Computed values

With MACE-MPA-0 (machine-learned potential), we obtain for BaSc2SnO6 [R32] a formation energy of -2.77 eV/atom. Calculations on NbTaTiN3 [Imm2] with PBE (remark: doubtful: it includes the strain energy of another functional's geometry) yield a formation energy of -1.21 eV/atom. Calculations on Ti2ZrNbO8 [Pmm2] with RPBE (remark: doubtful: it includes the strain energy of another functional's geometry) yield a formation energy of -2.83 eV/atom. With LDA, we obtain for a sheet of NbTaIn2P4Br4 (remark: doubtful: it includes the strain energy of another functional's geometry) a formation energy of -0.38 eV/atom. With SevenNet-l3i5 (machine-learned potential), we obtain for Pb4S2SeTe [Pm] (remark: doubtful: it includes the strain energy of another functional's geometry) a formation energy of -0.48 eV/atom. With SevenNet-l3i5 (machine-learned potential), we obtain for TiYO3 [R-3c] a formation energy of -3.14 eV/atom. With PET-OMAD-S (machine-learned potential), we obtain for NbGaTe2 [P-3m1] a formation energy of -0.20 eV/atom. Calculations on NiCo2Si6 [Immm] with PBE (remark: doubtful: it includes the strain energy of another functional's geometry) yield a formation energy of -0.44 eV/atom. With PBE, we obtain for full-Heusler SnCo2V a formation energy of -0.08 eV/atom. With PBE, we obtain for Pt9LaMg2 [R-3m] (remark: doubtful: it includes the strain energy of another functional's geometry) a formation energy of -0.63 eV/atom. Calculations on ordered Ta0.5Nb0.5C [Imma] with PBE yield a formation energy of -0.65 eV/atom. Calculations on AlScP2 [P3m1] with LDA yield a formation energy of -0.73 eV/atom.